Computed values

compound; symmetry; case; experiment; theory; result
Al3PAsSb; C222; -; -; CAM-B3LYP; calculated direct band gap 4.138 eV
LuLi₅F₈; I4̄m2, tetragonal; -; -; GGA-PBEsol; "elastic modulus C44 36.33 GPa; Poisson's ratio from the Hill-averaged bulk and shear moduli 0.294; polycrystalline longitudinal sound velocity 5.383 km/s; isotropic aggregate VS 2.907 km/s; θD from elastic constants 452.3 K"
BaSrTlTaO₆; F4̄3m, cubic; -; -; r²SCAN+D3(BJ)-ATM; formation energy from the elements -2.7 eV/atom
Pd7In; I4/mmm; +2% uniaxial strain along [100]; -; DFT-LDA; N(E) within ~0.2 eV of EF 1.306 states/eV per atom
C49 ZrSi₂; -; -; -; r²SCAN; N(E) within ~0.2 eV of EF 0.234 states/eV per atom
Sr₅Se₄Te; Immm, orthorhombic; -; -; r²SCAN; formation energy from the elements -2.3 eV/atom
SrRhGa; P4/nmm, tetragonal; biaxially strained by +0.75% in the (001) plane; -; GGA-PBEsol; lowest optical phonon frequency at Γ (imaginary shown as negative) 93.16 cm⁻¹
SbAlF6; R-3; -; -; vdW-DF2; "harmonic mean of the directional hole effective masses 6.311 m_e; Hill shear modulus 28.53 GPa; Hill Young's modulus EH 71.26 GPa; elastic modulus C11 79.06 GPa; elastic modulus C12 14.77 GPa"
LuPd2Sn; Fm-3m; on the lattice of ScPd2Sn; unstrained LuPd2Sn (BiF3 type, Fm-3m): band gap 0 eV (a metal, no gap); HSE; calculated E_gap 0.0 eV
Ni₅In; C2/m, monoclinic; -; -; PET-OMat-S (machine-learned potential); cell volume per atom 12 Å³ per atom
Ba₃Y₂S₆; I4/mmm, tetragonal; -; -; DD-r²SCANH; calculated E_gap 3.2 eV
SnSi3CGe3; P3m1; -; -; SevenNet-0 (machine-learned potential); formation energy from the elements 0.2 eV/atom